Simulation summary

Task: estimate the r2SCAN+rVV10 shifted to the HSE06 gap result for BaCaMnS3 [Cmcm].
Answer: na(589 nm) 2.35, n (E ∥ b, λ = 589 nm) 2.28 and nc(589 nm) 2.33

Q: What does r2SCAN+U shifted to the HSE06 gap give for vanadium disulfate [P1]?
A: The refractive index n at 42° from [100] (λ = 589 nm) is 2.00, the n (λ = 589 nm, E at 38° to b) is 2.06 and the n (λ = 589 nm, E at 13° to c) is 2.17.

Task: estimate the r2SCAN+rVV10 shifted to the HSE06 gap result for PaPm₂Rb₂S₆ [C2/m].
Answer: n(589 nm) nearly ⊥ ab 2.04, refractive index n at 4° from [100] (λ = 589 nm) 2.49 and n (E ∥ b, λ = 589 nm) 2.66

Q: What does r2SCAN+rVV10 shifted to the HSE06 gap give for C₇H₁₆N₂O₉ [P2₁2₁2]?
A: The na(589 nm) is 1.46, the n (E ∥ b, λ = 589 nm) is 1.66 and the nc(589 nm) is 1.57.

Task: estimate the r2SCAN+rVV10 shifted to the HSE06 gap result for C₁₁H₁₃BrO₂Se [Cc].
Answer: n (E ∥ b, λ = 589 nm) 1.64, refractive index n at 13° from [100] (λ = 589 nm) 1.91 and n (λ = 589 nm, E at 16° to c) 1.97

Q: What does r2SCAN+rVV10 shifted to the HSE06 gap give for InCs₃S₃ [C2/m]?
A: The n (λ = 589 nm, E at 35° to c) is 1.97, the n (E ∥ b, λ = 589 nm) is 2.03 and the refractive index n at 48° from [100] (λ = 589 nm) is 2.06.

Task: estimate the r2SCAN shifted to the HSE06 gap result for CuLiNa₂Te₂ [Ibam].
Answer: na(589 nm) 2.66, n (E ∥ b, λ = 589 nm) 2.64 and nc(589 nm) 2.71

Task: estimate the r2SCAN shifted to the HSE06 gap with spin–orbit coupling result for SnMg₄Si [P4/mmm].
Answer: ordinary-ray index of refraction at a wavelength of 589 nm 5.14 and nc(589 nm) 5.29

Task: estimate the r2SCAN shifted to the HSE06 gap result for chalcopyrite CuInS2 [I-42d].
Answer: ordinary-ray index of refraction at a wavelength of 589 nm 2.88 and nc(589 nm) 2.81
In the lab, it shows a refractive index of 2.7907 (at 900 nm, in the basal plane) and a refractive index of 2.7713 (at 900 nm, along c).

Task: estimate the r2SCAN+rVV10 shifted to the HSE06 gap result for La₂BaSe₄ [I4̄2d].
Answer: ordinary-ray index of refraction at a wavelength of 589 nm 2.94 and nc(589 nm) 2.91

Task: estimate the r2SCAN shifted to the HSE06 gap result for BaPdSeO6 [P312].
Answer: ordinary-ray index of refraction at a wavelength of 589 nm 2.36 and nc(589 nm) 2.07

Q: What does r2SCAN shifted to the HSE06 gap give for RhAgLi₂Cl₆ [R3]?
A: The ordinary-ray index of refraction at a wavelength of 589 nm is 2.22 and the nc(589 nm) is 2.26.